Relaxed structures from a DFT study of Ga on In's site at the In core of the 30° Shockley partial in InP (F-43m)

They can include metastable forms and reference structures, such as a clean host or a free molecule. Learned potentials proposed many of the starting structures, and made any amorphous part.

The defect in the dipole's cell (GaIn287P288, charge +3, net moment 1 μB), relaxed in r2SCAN:
576
Lattice="22.3452 -20.4671 0.9988 21.172 20.4671 -0.9253 0 0 16.707" pbc="T T T"
P 13.006 9.781 -0.4
P 27.515 9.783 -0.252
In 15.432 10.625 -0.278
In 29.916 10.627 -0.328
P 15.461 13.197 -0.262
P 17.895 6.388 -0.222
P 25.145 6.376 -0.182
In 20.312 7.228 -0.185
In 27.539 7.237 -0.244
P 20.284 9.783 -0.208
In 22.696 10.629 -0.202
P 22.699 13.185 -0.171
In 17.89 14.038 -0.184
In 25.105 14.035 -0.202
P 22.826 2.969 -0.088
In 17.97 3.836 -0.146
In 25.224 3.826 -0.105
P 17.955 16.603 -0.099
P 25.128 16.589 -0.124
In 20.387 17.468 -0.073
In 15.863 0.441 0.042
P 13.525 -0.481 0.142
P 20.552 -0.428 0.056
In 22.954 0.418 0.052
P 18.302 -3.826 0.209
In 20.708 -2.98 0.18
In 13.551 -3.035 0.293
In 27.997 -3.004 0.26
P 30.523 -7.242 0.403
P 32.961 -3.764 0.39
In 11.178 -6.566 0.482
In 32.941 -6.364 0.496
P 11.228 -4.053 0.492
P 8.744 -7.299 0.623
In 6.348 -3.012 0.733
In 35.404 -3.005 0.801
P 6.388 -0.449 0.867
In 4.055 0.465 0.983
P 35.676 -0.424 1.15
P 42.921 -0.437 1.081
In 40.532 0.435 1.137
P 4.404 2.998 1.237
In 6.859 3.825 1.301
P 6.92 6.382 1.421
In 35.945 3.954 1.496
P 35.977 6.477 1.539
P 9.973 -0.64 1.629
In 9.359 7.191 1.621
In 33.537 0.729 1.667
P 11.893 2.918 1.719
In 31.157 7.255 1.735
P 31.146 9.798 1.746
In 11.793 10.649 1.671
P 33.5 3.216 1.837
In 14.304 3.821 1.849
P 14.245 6.379 1.768
P 28.761 6.406 1.841
P 16.652 9.788 1.821
In 26.307 10.632 1.843
In 28.83 3.865 1.914
P 21.525 6.378 1.912
In 16.667 7.226 1.854
In 23.931 7.228 1.904
P 23.903 9.781 1.885
In 19.073 10.63 1.877
P 19.09 13.191 1.906
P 26.306 13.184 1.872
In 21.507 14.042 1.925
P 19.19 2.976 1.964
P 26.455 2.973 1.991
In 21.598 3.825 1.985
P 21.562 16.602 2.01
In 23.977 17.467 1.989
P 24.204 -0.438 2.141
P 31.394 -0.433 2.137
In 12.244 0.407 2.144
In 19.355 0.428 2.148
In 26.594 0.425 2.125
In 21.943 -16.613 2.231
P 16.956 -0.426 2.192
P 19.522 -17.477 2.27
P 22.006 -14.058 2.325
In 24.426 -13.209 2.336
In 22.001 -6.387 2.344
P 21.939 -3.832 2.273
In 17.106 -2.979 2.303
In 24.349 -2.992 2.288
In 17.222 -13.166 2.381
P 17.206 -10.623 2.418
P 24.447 -10.649 2.371
In 19.618 -9.78 2.371
In 26.868 -9.81 2.421
P 19.589 -7.229 2.358
P 26.862 -7.244 2.394
In 14.755 -6.401 2.445
P 14.712 -3.847 2.408
P 29.251 -3.833 2.38
In 31.675 -3.001 2.44
In 29.283 -6.407 2.473
In 9.963 -3.104 2.474
P 31.725 -10.696 2.568
In 12.376 -9.813 2.562
P 12.359 -7.27 2.606
P 34.159 -7.233 2.61
In 7.536 -6.441 2.714
In 36.592 -6.414 2.816
P 7.56 -3.891 2.771
In 7.82 0.425 2.798
P 36.641 -3.834 2.893
In 39.094 -3.013 2.99
P 2.956 -0.44 3.088
In 0.571 0.437 3.138
P 39.29 -0.448 3.203
In 36.945 0.488 3.259
P 8.134 2.924 3.374
P 37.107 3.024 3.542
In 10.593 3.716 3.747
P 10.584 6.302 3.731
In 34.754 7.25 3.652
Ga 32.32 3.969 3.823
P 32.359 6.332 3.796
In 13.001 7.201 3.839
P 13.005 9.779 3.778
In 29.928 10.652 3.832
In 27.544 7.25 3.932
P 27.525 9.798 3.922
In 15.429 10.63 3.899
P 15.453 13.203 3.914
P 15.53 2.969 3.975
P 30.138 3.068 3.986
In 17.955 3.818 4.035
P 17.888 6.376 3.955
P 25.151 6.382 3.991
In 20.305 7.224 3.993
P 20.285 9.782 3.967
In 22.698 10.634 3.975
P 22.714 13.194 4.004
In 17.882 14.037 3.994
In 25.123 14.052 3.973
P 25.188 16.613 4.05
P 22.826 2.97 4.08
In 25.218 3.831 4.06
P 17.937 16.602 4.08
In 20.366 17.461 4.105
P 20.597 -0.436 4.222
P 27.816 -0.427 4.24
In 15.665 0.424 4.241
In 22.988 0.421 4.216
In 30.163 0.516 4.192
P 23.122 -17.475 4.319
In 25.551 -16.616 4.33
In 18.356 -16.593 4.37
P 25.625 -14.059 4.429
In 20.813 -13.191 4.419
P 23.218 -7.233 4.439
In 18.376 -6.395 4.448
P 18.322 -3.841 4.383
P 25.587 -3.831 4.394
In 20.723 -2.989 4.355
In 28.004 -2.99 4.444
P 13.225 -0.437 4.369
P 18.396 -14.042 4.459
In 28.052 -13.22 4.5
P 28.086 -10.656 4.521
P 20.819 -10.636 4.457
In 15.993 -9.805 4.518
In 23.236 -9.792 4.456
P 15.972 -7.255 4.515
In 25.636 -6.395 4.471
In 13.478 -2.986 4.474
P 13.588 -10.679 4.614
In 30.513 -9.821 4.637
P 30.523 -7.241 4.582
P 32.968 -3.771 4.582
In 11.115 -6.356 4.666
In 32.944 -6.372 4.678
P 11.06 -3.769 4.684
P 8.738 -7.266 4.793
In 6.434 -3.004 4.901
In 35.412 -3.005 4.984
P 6.727 -0.444 4.991
In 4.283 0.424 5.124
P 35.677 -0.424 5.324
P 42.852 -0.443 5.263
In 40.474 0.441 5.322
P 4.44 2.978 5.402
In 6.883 3.808 5.459
In 35.951 3.949 5.638
P 6.93 6.372 5.583
P 35.978 6.474 5.731
In 33.522 0.722 5.804
P 33.495 3.22 5.76
In 9.363 7.191 5.79
In 11.794 10.65 5.848
P 11.843 2.883 5.926
P 14.231 6.356 5.95
In 31.153 7.258 5.879
P 31.143 9.801 5.896
In 14.276 3.79 6.038
P 28.759 6.407 6.017
In 16.656 7.214 6.029
P 16.648 9.778 5.993
In 26.306 10.627 6.018
P 19.196 2.976 6.136
P 26.446 2.973 6.145
In 28.821 3.867 6.061
P 21.527 6.377 6.085
In 23.933 7.226 6.077
P 23.902 9.778 6.06
In 19.07 10.625 6.052
P 19.092 13.187 6.077
P 26.299 13.177 6.053
In 21.509 14.042 6.096
In 23.983 17.476 6.146
In 21.603 3.824 6.157
P 21.569 16.602 6.174
P 16.975 -0.436 6.287
P 24.186 -0.441 6.325
P 31.388 -0.43 6.314
In 19.369 0.427 6.28
In 26.571 0.425 6.31
In 21.929 -16.609 6.413
P 19.507 -17.475 6.452
P 21.999 -14.055 6.502
In 24.418 -13.2 6.514
P 24.444 -10.643 6.547
P 19.586 -7.229 6.541
In 21.998 -6.389 6.524
P 14.713 -3.857 6.532
P 21.936 -3.834 6.457
In 17.105 -2.986 6.457
In 24.345 -2.994 6.467
In 17.221 -13.166 6.561
P 17.205 -10.622 6.603
In 19.618 -9.781 6.551
In 26.867 -9.808 6.601
P 26.862 -7.243 6.572
In 14.76 -6.408 6.6
P 29.251 -3.832 6.561
In 31.675 -3 6.629
In 12.106 0.4 6.564
P 31.727 -10.697 6.742
In 12.375 -9.819 6.692
P 12.361 -7.277 6.691
In 29.283 -6.407 6.652
P 34.16 -7.234 6.792
In 7.529 -6.455 6.901
In 9.928 -3.103 6.913
In 36.59 -6.408 6.997
P 7.529 -3.91 6.991
P 36.635 -3.829 7.083
In 39.086 -3.007 7.173
P 2.986 -0.428 7.175
In 7.679 0.441 7.224
In 0.593 0.437 7.252
P 39.257 -0.442 7.397
In 36.895 0.483 7.488
P 8.089 2.959 7.576
P 9.932 -0.631 7.738
P 37.065 3.024 7.715
In 34.773 7.316 7.836
In 10.561 3.735 7.943
P 10.575 6.315 7.91
In 32.332 3.953 7.966
P 32.365 6.481 7.974
In 12.997 7.203 8.016
P 13.006 9.78 7.954
In 29.917 10.626 7.998
P 15.56 2.974 8.148
P 17.896 6.388 8.13
In 27.539 7.236 8.114
P 20.284 9.783 8.144
P 27.515 9.782 8.098
In 15.432 10.626 8.072
P 15.462 13.197 8.084
P 29.998 3.009 8.168
In 17.971 3.836 8.206
In 25.222 3.825 8.233
P 25.145 6.375 8.167
In 20.312 7.227 8.168
In 22.696 10.629 8.152
P 22.698 13.185 8.182
In 17.891 14.036 8.166
In 25.105 14.035 8.15
P 17.958 16.601 8.246
P 25.128 16.589 8.228
P 22.824 2.968 8.255
In 20.388 17.468 8.276
P 27.784 -0.452 8.41
P 20.551 -0.429 8.404
In 15.864 0.441 8.394
In 22.953 0.417 8.396
In 30.137 0.478 8.371
P 23.132 -17.477 8.484
In 18.323 -16.6 8.547
In 25.561 -16.618 8.489
In 20.708 -2.981 8.531
P 13.525 -0.481 8.495
P 25.629 -14.062 8.594
P 18.39 -14.049 8.638
In 20.807 -13.198 8.599
P 20.817 -10.643 8.634
In 23.233 -9.799 8.635
P 23.214 -7.242 8.616
In 18.369 -6.381 8.627
In 25.63 -6.406 8.649
P 18.302 -3.827 8.561
P 25.575 -3.845 8.571
In 13.551 -3.035 8.645
In 27.987 -3.006 8.623
In 28.06 -13.233 8.667
P 28.088 -10.665 8.695
In 15.993 -9.777 8.698
P 15.96 -7.227 8.696
P 13.579 -10.609 8.793
In 30.514 -9.826 8.813
P 30.523 -7.245 8.759
In 11.178 -6.566 8.831
P 11.229 -4.053 8.843
P 32.971 -3.77 8.765
In 32.942 -6.367 8.857
P 8.744 -7.3 8.963
In 6.347 -3.012 9.085
In 35.414 -2.973 9.176
P 6.387 -0.449 9.218
In 4.054 0.464 9.333
P 42.925 -0.436 9.422
P 35.623 -0.409 9.545
In 40.536 0.434 9.472
P 4.402 2.998 9.59
In 6.858 3.824 9.655
In 35.953 3.932 9.849
P 6.919 6.381 9.774
P 35.979 6.465 9.9
P 9.973 -0.64 9.982
In 9.358 7.189 9.974
In 11.793 10.646 10.026
P 11.894 2.917 10.073
P 33.538 3.16 10.06
P 14.246 6.378 10.122
In 31.138 7.306 10.07
P 31.136 9.84 10.085
In 14.305 3.82 10.203
P 28.761 6.401 10.197
In 16.668 7.226 10.207
P 16.652 9.787 10.172
P 23.906 9.78 10.237
In 19.073 10.629 10.23
In 26.31 10.632 10.195
P 26.306 13.184 10.224
P 19.193 2.977 10.316
P 26.424 2.968 10.334
In 21.603 3.823 10.335
In 28.799 3.854 10.273
P 21.527 6.377 10.264
In 23.934 7.226 10.257
P 19.091 13.191 10.258
In 21.508 14.042 10.278
In 23.977 17.467 10.341
P 21.562 16.602 10.362
P 31.306 -0.458 10.478
P 16.958 -0.424 10.544
P 24.176 -0.446 10.492
In 12.244 0.406 10.497
In 19.359 0.429 10.5
In 26.56 0.419 10.48
In 33.536 0.683 10.497
P 19.51 -17.478 10.615
In 21.932 -16.616 10.581
P 21.93 -3.837 10.625
In 24.338 -2.998 10.641
P 22.002 -14.061 10.677
In 17.217 -13.169 10.738
In 24.423 -13.214 10.689
P 24.443 -10.654 10.724
In 19.618 -9.783 10.724
P 26.855 -7.254 10.748
P 19.586 -7.232 10.711
In 21.997 -6.391 10.697
P 29.234 -3.849 10.738
In 17.108 -2.976 10.655
P 17.206 -10.624 10.772
In 26.865 -9.818 10.774
In 14.757 -6.394 10.797
In 29.274 -6.418 10.828
P 14.714 -3.842 10.76
In 9.963 -3.104 10.826
In 31.653 -3.002 10.797
P 31.725 -10.699 10.922
In 12.377 -9.801 10.915
P 12.36 -7.259 10.958
P 34.163 -7.238 10.967
In 7.538 -6.445 11.061
P 7.561 -3.894 11.122
In 36.597 -6.423 11.166
P 36.659 -3.851 11.242
In 7.818 0.423 11.152
In 39.109 -3.019 11.342
P 2.958 -0.44 11.438
In 0.572 0.436 11.484
P 39.351 -0.462 11.55
In 36.995 0.425 11.605
P 8.133 2.922 11.728
P 37.107 2.984 11.893
In 34.781 7.296 12.006
In 10.593 3.715 12.1
P 10.583 6.3 12.085
P 13.006 9.776 12.132
In 32.341 4.008 12.175
P 32.355 6.522 12.154
In 13 7.199 12.193
In 29.925 10.664 12.188
P 15.533 2.97 12.329
P 30.02 2.985 12.349
P 17.889 6.376 12.309
P 25.153 6.381 12.346
In 20.307 7.223 12.346
In 27.548 7.249 12.288
P 20.287 9.782 12.321
P 27.526 9.798 12.277
In 15.43 10.624 12.252
In 22.7 10.633 12.328
P 15.456 13.194 12.267
In 17.884 14.032 12.349
In 25.125 14.052 12.326
P 22.822 2.97 12.436
In 17.959 3.818 12.389
In 25.214 3.829 12.418
P 22.714 13.193 12.358
P 17.944 16.595 12.436
P 25.187 16.613 12.404
In 20.37 17.459 12.46
P 27.742 -0.462 12.597
P 20.594 -0.435 12.579
In 15.668 0.426 12.595
In 22.984 0.421 12.576
In 30.096 0.428 12.561
P 23.116 -17.475 12.669
In 18.34 -16.605 12.723
In 25.546 -16.617 12.683
P 25.564 -3.852 12.748
P 18.323 -3.835 12.737
In 20.723 -2.987 12.71
P 13.227 -0.434 12.722
P 18.395 -14.052 12.812
P 25.624 -14.061 12.782
In 20.809 -13.198 12.772
P 20.815 -10.643 12.811
In 23.231 -9.8 12.81
P 23.208 -7.243 12.793
In 18.383 -6.387 12.802
In 25.625 -6.411 12.825
In 13.479 -2.983 12.827
In 27.976 -3.012 12.798
In 28.051 -13.221 12.854
P 28.086 -10.657 12.874
In 16.009 -9.783 12.872
P 15.979 -7.238 12.868
P 30.526 -7.242 12.933
P 32.981 -3.764 12.926
P 13.606 -10.64 12.968
In 30.514 -9.821 12.99
In 11.115 -6.35 13.02
In 32.945 -6.362 13.028
P 11.06 -3.763 13.038
P 8.737 -7.256 13.147
In 6.435 -3.008 13.254
In 35.44 -3.014 13.33
P 6.726 -0.446 13.345
In 4.28 0.423 13.478
P 42.875 -0.446 13.619
P 35.786 -0.466 13.695
In 40.502 0.439 13.675
In 33.554 0.677 13.685
P 4.438 2.977 13.754
In 6.881 3.808 13.812
P 6.929 6.371 13.937
In 35.971 3.933 13.996
P 35.984 6.464 14.077
In 9.362 7.191 14.143
P 33.568 3.137 14.236
In 11.793 10.65 14.2
P 11.844 2.883 14.28
P 14.232 6.355 14.304
In 31.137 7.307 14.26
P 16.648 9.778 14.349
P 31.135 9.841 14.268
In 14.277 3.79 14.391
In 28.8 3.854 14.42
P 21.528 6.377 14.441
P 28.76 6.401 14.372
In 16.657 7.213 14.384
In 23.934 7.225 14.432
P 23.904 9.778 14.414
In 19.07 10.624 14.406
In 26.308 10.628 14.372
P 19.092 13.186 14.434
P 26.299 13.178 14.408
P 19.198 2.977 14.492
P 26.426 2.968 14.515
In 21.607 3.824 14.516
In 21.51 14.041 14.451
P 21.569 16.602 14.531
In 23.983 17.475 14.501
P 16.977 -0.433 14.643
P 31.455 -0.404 14.626
In 19.37 0.428 14.638
P 24.176 -0.445 14.69
In 26.561 0.42 14.678
P 19.504 -17.475 14.807
In 21.926 -16.61 14.767
P 21.932 -3.836 14.812
In 17.106 -2.984 14.812
In 24.34 -2.997 14.823
P 22 -14.056 14.856
In 17.222 -13.168 14.912
In 24.419 -13.201 14.868
P 24.444 -10.644 14.901
In 19.62 -9.782 14.905
P 19.586 -7.23 14.896
P 26.863 -7.244 14.924
In 21.998 -6.391 14.879
P 14.714 -3.851 14.887
P 29.254 -3.833 14.905
In 31.67 -2.961 14.949
In 12.107 0.4 14.918
P 17.208 -10.623 14.956
In 12.377 -9.807 15.047
In 26.867 -9.809 14.954
P 12.363 -7.266 15.046
In 14.762 -6.402 14.955
In 29.284 -6.405 15.001
P 31.726 -10.697 15.096
P 34.161 -7.234 15.142
In 7.531 -6.458 15.261
P 7.53 -3.912 15.347
In 9.928 -3.103 15.268
In 36.595 -6.422 15.351
P 36.648 -3.847 15.434
In 39.095 -3.009 15.527
P 2.988 -0.429 15.534
In 0.595 0.436 15.615
In 7.678 0.44 15.577
P 39.298 -0.446 15.754
In 36.946 0.49 15.806
P 8.088 2.959 15.929
P 9.931 -0.631 16.092
P 37.08 3.025 16.09
In 34.776 7.317 16.173
In 10.56 3.735 16.296
P 10.574 6.316 16.264
P 32.371 6.473 16.324
In 32.349 3.945 16.354
In 12.996 7.204 16.369
P 15.559 2.974 16.502
P 30.011 3.007 16.521
In 30.183 0.472 16.682
P 23.133 -17.476 16.838
In 25.562 -16.618 16.843
P 27.822 -0.448 16.762
In 18.334 -16.598 16.912
P 25.629 -14.061 16.948
P 25.583 -3.841 16.923
P 18.395 -14.047 16.99
In 20.811 -13.196 16.952
In 28.06 -13.232 17.021
P 28.088 -10.664 17.049
P 20.82 -10.641 16.989
In 15.994 -9.777 17.048
In 23.236 -9.796 16.989
P 15.96 -7.227 17.049
P 23.218 -7.239 16.971
In 18.37 -6.38 16.981
In 25.634 -6.402 17.001
P 13.58 -10.609 17.143
In 30.514 -9.824 17.166
